DFT results

| Crystal | System | Method | Remark | ΔS_sub(298 K, 1 bar) [J/(mol K)] |
|---|---|---|---|---|
| sublimation Nb2(OiPr)8(OMe)2(s) → Nb2(OiPr)8(OMe)2(g) | hypothetical molecular crystal built by substitution in the Ta analogue's structure, P-1, 1 f.u. in the primitive cell | rev-vdW-DF2 | this method missed its lab check on differences between like compounds; probably too high, as the crystal has no thermal expansion or disorder; a very soft mode may overstate the entropy and pressure | 269 |
| solid Lu(C2H12B2N)3(thf) (C2H12B2N has SMILES [BH3-][N+]([BH3-])(C)C) | molecular crystal in the P21/c structure, primitive cell of 4 formula units | rev-vdW-DF2 | this method missed its lab check on differences between like compounds; probably too high, as the crystal has no thermal expansion or disorder | 246 |
| solid Mg(C9H15BN)2 (C9H15BN has SMILES CC1=CB(N(C)C)C=C(C)[CH-]1) | molecular crystal, space group P21/c, 2 formula units per primitive cell | rev-vdW-DF2 | this method missed its lab check on differences between like compounds; probably too high, as the crystal has no thermal expansion or disorder; a very soft mode may overstate the entropy and pressure | 253 |
| sublimation 1/2 Cu2(C6H6F9O3P)4(O2CCF3)2(s) → CuC14F21H12O8P2(g) (C6H6F9O3P has SMILES FC(F)(F)COP(OCC(F)(F)F)OCC(F)(F)F) | disordered molecular crystal modeled as ordered, space group P21/c, 2 formula units in the primitive cell | rev-vdW-DF2 | this method missed its lab check on differences between like compounds; probably too high, as the crystal has no thermal expansion or disorder; a very soft mode may overstate the entropy and pressure | 322 |
| solid Gd(C12H22NO2)3 (C12H22NO2 has SMILES CCC(C=C([O-])C(C)(C)C)=NCCOC) | molecular crystal, space group P-1, Z = 2 in the primitive cell, hypothetical structure based on the Nd analogue | rev-vdW-DF2 | this method missed its lab check on differences between like compounds; probably too high, as the crystal has no thermal expansion or disorder | 280 |
| sublimation In2(C5H9O2)2(C4H9)4(s) → In2(C5H9O2)2(C4H9)4(g) (C5H9O2 has SMILES [O-]CC1CCCO1, C4H9 has SMILES [CH2-]C(C)C) | hypothetical molecular crystal built by substitution in the Al analogue's structure, P-1, 1 f.u. in the primitive cell | rev-vdW-DF2 | this method missed its lab check on differences between like compounds; probably too high, as the crystal has no thermal expansion or disorder | 296 |